Calculated properties

Crystal, Symmetry, Functional, Remark, ΔE_mix vs. I-42d GeSi2N4 and I-42d HfSi2N4 [meV/atom]
HfGeSi4N8, "I-4, #82", r²SCAN, doubtful: it includes the strain energy of another functional's geometry, 63.53